r2SCAN+U+rVV10 shifted to the HSE06 gap gives MnHgPbCl$_{6}$ in P$\bar{3}$1c, trigonal a threshold energy for direct absorption of 1 per micrometer of 3.61 eV, a calculated energy difference ΔE (absorption onset minus band gap) of 0.13 eV, a threshold energy for direct absorption of 10 per micrometer of 4.72 eV, a linear absorption coefficient (direct transitions, 589 nm) of 0.00 per μm and an ideal PCE at 0.5 μm absorber thickness (direct transitions only) of 0.8 %.
r2SCAN shifted to the HSE06 gap gives LaCsO$_{2}$ in P6$_{3}$/mmc, hexagonal a threshold energy for direct absorption of 1 per micrometer of 4.55 eV, a calculated energy difference ΔE (absorption onset minus band gap) of 0.29 eV, a threshold energy for direct absorption of 10 per micrometer of 5.39 eV, a linear absorption coefficient (direct transitions, 589 nm) of 0.00 per μm and an ideal PCE at 0.5 μm absorber thickness (direct transitions only) of 0.0 %.
r2SCAN+U+rVV10 shifted to the HSE06 gap predicts that Fe$_{2}$(C$_{2}$O$_{4}$)(HPO$_{4}$)$_{2}$·4H$_{2}$O in P2$_{1}$/c, monoclinic has a threshold energy for direct absorption of 1 per micrometer of 4.05 eV, a calculated energy difference ΔE (absorption onset minus band gap) of 0.01 eV, a threshold energy for direct absorption of 10 per micrometer of 4.15 eV, a linear absorption coefficient (direct transitions, 589 nm) of 0.00 per μm and an ideal PCE at 0.5 μm absorber thickness (direct transitions only) of 0.0 %.
r2SCAN shifted to the HSE06 gap gives Rb$_{3}$B$_{12}$H$_{12}$Br in R$\bar{3}$m, rhombohedral a threshold energy for direct absorption of 1 per micrometer of 6.25 eV, a calculated energy difference ΔE (absorption onset minus band gap) of 0.14 eV, a threshold energy for direct absorption of 10 per micrometer of 7.24 eV, a linear absorption coefficient (direct transitions, 589 nm) of 0.00 per μm and an ideal PCE at 0.5 μm absorber thickness (direct transitions only) of 0.0 %.
r2SCAN shifted to the HSE06 gap predicts that LiSiON in Pca2$_{1}$, orthorhombic has a threshold energy for direct absorption of 1 per micrometer of 7.72 eV, a calculated energy difference ΔE (absorption onset minus band gap) of 0.58 eV, a threshold energy for direct absorption of 10 per micrometer of 8.14 eV, a linear absorption coefficient (direct transitions, 589 nm) of 0.00 per μm and an ideal PCE at 0.5 μm absorber thickness (direct transitions only) of 0.0 %.
r2SCAN shifted to the HSE06 gap predicts that double perovskite WMgGdNaO$_{6}$ has a threshold energy for direct absorption of 1 per micrometer of 5.12 eV, a calculated energy difference ΔE (absorption onset minus band gap) of 0.13 eV, a threshold energy for direct absorption of 10 per micrometer of 5.24 eV, a linear absorption coefficient (direct transitions, 589 nm) of 0.00 per μm and an ideal PCE at 0.5 μm absorber thickness (direct transitions only) of 0.0 %.
r2SCAN+rVV10 shifted to the HSE06 gap gives C$_{10}$H$_{3}$Cl$_{6}$NO in P2$_{1}$, monoclinic a threshold energy for direct absorption of 1 per micrometer of 4.28 eV, a calculated energy difference ΔE (absorption onset minus band gap) of 0.33 eV, a threshold energy for direct absorption of 10 per micrometer of 4.65 eV, a linear absorption coefficient (direct transitions, 589 nm) of 0.00 per μm and an ideal PCE at 0.5 μm absorber thickness (direct transitions only) of 0.0 %.
r2SCAN+rVV10 shifted to the HSE06 gap gives YNaGe$_{2}$Br$_{8}$ in P$\bar{1}$, triclinic a threshold energy for direct absorption of 1 per micrometer of 3.55 eV, a calculated energy difference ΔE (absorption onset minus band gap) of 0.00 eV, a threshold energy for direct absorption of 10 per micrometer of 3.83 eV, a linear absorption coefficient (direct transitions, 589 nm) of 0.00 per μm and an ideal PCE at 0.5 μm absorber thickness (direct transitions only) of 1.0 %.
r2SCAN shifted to the HSE06 gap gives Rb$_{2}$SnP$_{2}$O$_{8}$ in P$\bar{3}$, trigonal a threshold energy for direct absorption of 1 per micrometer of 6.50 eV, a calculated energy difference ΔE (absorption onset minus band gap) of 0.65 eV, a threshold energy for direct absorption of 10 per micrometer of 6.84 eV, a linear absorption coefficient (direct transitions, 589 nm) of 0.00 per μm and an ideal PCE at 0.5 μm absorber thickness (direct transitions only) of 0.0 %.
r2SCAN+rVV10 shifted to the HSE06 gap gives C$_{5}$H$_{4}$N$_{4}$O in P2$_{1}$/c, monoclinic a threshold energy for direct absorption of 1 per micrometer of 4.24 eV, a calculated energy difference ΔE (absorption onset minus band gap) of 0.03 eV, a threshold energy for direct absorption of 10 per micrometer of 4.30 eV, a linear absorption coefficient (direct transitions, 589 nm) of 0.00 per μm and an ideal PCE at 0.5 μm absorber thickness (direct transitions only) of 0.0 %.
r2SCAN shifted to the HSE06 gap predicts that Cs$_{2}$ZrAs$_{2}$O$_{8}$ in P$\bar{3}$, trigonal has a threshold energy for direct absorption of 1 per micrometer of 6.27 eV, a calculated energy difference ΔE (absorption onset minus band gap) of 0.18 eV, a threshold energy for direct absorption of 10 per micrometer of 6.72 eV, a linear absorption coefficient (direct transitions, 589 nm) of 0.00 per μm and an ideal PCE at 0.5 μm absorber thickness (direct transitions only) of 0.0 %.
r2SCAN shifted to the HSE06 gap predicts that PuBiBaO$_{6}$ in P$\bar{3}$1c, trigonal has a threshold energy for direct absorption of 1 per micrometer of 2.89 eV, a calculated energy difference ΔE (absorption onset minus band gap) of 0.00 eV, a threshold energy for direct absorption of 10 per micrometer of 2.98 eV, a linear absorption coefficient (direct transitions, 589 nm) of 0.00 per μm and an ideal PCE at 0.5 μm absorber thickness (direct transitions only) of 5.9 %.
r2SCAN shifted to the HSE06 gap predicts that HfAg$_{2}$CaF$_{8}$ in Pmmm, orthorhombic has a threshold energy for direct absorption of 1 per micrometer of 5.68 eV, a calculated energy difference ΔE (absorption onset minus band gap) of 1.16 eV, a threshold energy for direct absorption of 10 per micrometer of 6.44 eV, a linear absorption coefficient (direct transitions, 589 nm) of 0.00 per μm and an ideal PCE at 0.5 μm absorber thickness (direct transitions only) of 0.0 %.
r2SCAN shifted to the HSE06 gap+SOC predicts that ScPbTlCl$_{6}$ in P$\bar{3}$1c, trigonal has a threshold energy for direct absorption of 1 per micrometer of 4.38 eV, a calculated energy difference ΔE (absorption onset minus band gap) of 0.05 eV, a threshold energy for direct absorption of 10 per micrometer of 4.58 eV, a linear absorption coefficient (direct transitions, 589 nm) of 0.00 per μm and an ideal PCE at 0.5 μm absorber thickness (direct transitions only) of 0.0 %.
r2SCAN+rVV10 shifted to the HSE06 gap gives C$_{6}$H$_{14}$N$_{2}$ in P2$_{1}$/c, monoclinic a threshold energy for direct absorption of 1 per micrometer of 5.91 eV, a calculated energy difference ΔE (absorption onset minus band gap) of 0.02 eV, a threshold energy for direct absorption of 10 per micrometer of 6.02 eV, a linear absorption coefficient (direct transitions, 589 nm) of 0.00 per μm and an ideal PCE at 0.5 μm absorber thickness (direct transitions only) of 0.0 %.
r2SCAN+rVV10 shifted to the HSE06 gap gives Sc2S3 in R-3m a threshold energy for direct absorption of 1 per micrometer of 3.26 eV, a calculated energy difference ΔE (absorption onset minus band gap) of 0.65 eV, a threshold energy for direct absorption of 10 per micrometer of 3.37 eV, a linear absorption coefficient (direct transitions, 589 nm) of 0.00 per μm and an ideal PCE at 0.5 μm absorber thickness (direct transitions only) of 1.9 %.